Computed values

Compound & Space group & Case & Theory & Remark & Vacuum work function [eV] \\
\hline
vanadium tungsten silicide (VW$_{4}$Si$_{3}$) & #140 & (101) surface, thickness t = 8.6 Å & DFT (PBEsol) & - & 4.57 \\
intermetallic NiFe (100) & #129 & thickness t = 7.3 Å & vdW-DF-cx & - & 4.03 \\
YPt2In & - & (010) film, about 9 Å thick (on the ordered crystal's own axes), with Cd for the outermost In & HSE06 hybrid DFT & - & 4.07 \\
intermetallic WPd$_{12}$ (001) & #204 & thickness t = 3.7 Å & r2SCAN+SOC & - & 4.65 \\
ruthenium zinc silicide (Ru$_{3}$ZnSi$_{2}$) & #123 & (110) surface, thickness t = 8.2 Å & r2SCAN meta-GGA & - & 4.74 \\
intermetallic Ni$_{3}$Cu$_{2}$Ga (11$\bar{2}$0) & #164 & thickness t = 7.9 Å & r2SCAN meta-GGA & - & 4.87 \\
intermetallic Co$_{2}$PdNi$_{2}$ (110) & #139 & thickness t = 3.6 Å & r2SCAN meta-GGA & - & 4.79 \\
zirconium antimonide (ZrSb) & #63 & (010) surface, thickness t = 10.4 Å & DFT-LDA & - & 4.76 \\
CaIn2Ga2 & I4/mmm & (100) surface, 9.1 Å film & HISS & - & 4.12 \\
Sc$_{2}$PTe$_{2}$ & #166 & two-dimensional structure, N = 3 layers & vdW-DF-C09 & - & 5.59 \\
Ta3In & P4/mmm & (110) surface, 12.1 Å film & BLYP & - & 4.03 \\
intermetallic Mg$_{3}$RhAg$_{2}$ (10$\bar{1}$0) & #164 & thickness t = 11.8 Å & DFT (PBEsol) & - & 3.79 \\
intermetallic Ca$_{2}$Pd$_{3}$ & - & thin (110)-oriented layer, thickness ≈ 9 Å, Sr substituted for the outermost Ca & optPBE-vdW & - & 3.38 \\
intermetallic LaScAgGa (110) & #216 & thickness t = 7.6 Å & r2SCAN+SOC & - & 3.32 \\
niobium silicide (Nb$_{2}$Si) & #140 & (101) surface, thickness t = 7.8 Å & r2SCAN+SOC & - & 3.88 \\
intermetallic Y$_{6}$MnSn$_{2}$ (10$\bar{1}$0) & #189 & thickness t = 14.0 Å & r2SCAN meta-GGA & - & 3.09 \\
ScZr8 & - & (001) film, about 9 Å thick, with Y for the outermost Sc & DFT (PBEsol) & - & 3.84 \\
tantalum selenide (Ta$_{5}$Se$_{2}$) & - & neutral vacant Se site (VSe) in a sheet, simulation box of 28 atoms & DFT (PBEsol) & doubtful & 3.84 \\
hafnium zirconium titanium nitride (HfZr$_{2}$TiN$_{4}$) & #12 & (010) surface, thickness t = 7.9 Å & SOGGA & - & 3.21 \\
scandium ruthenium cobalt phosphide (ScRuCoP$_{2}$) & #119 & (100) surface, thickness t = 7.6 Å & DFT-LDA & - & 4.67 \\
Sr5AgZn4 & P4/mmm & (101) surface, 11.2 Å film & DFT (PBEsol) & - & 3.03 \\
intermetallic YGa$_{3}$Al$_{2}$ (10$\bar{1}$0) & #164 & thickness t = 7.8 Å & r2SCAN+SOC & - & 4.36 \\
calcium zinc germanide (CaZnGe) & #189 & (10$\bar{1}$0) surface, thickness t = 11.9 Å & BEEF-vdW & - & 2.97 \\
Y6GeTe3Se2 & C2/m & (010) surface, 6.2 Å film & HSE12s & - & 2.69 \\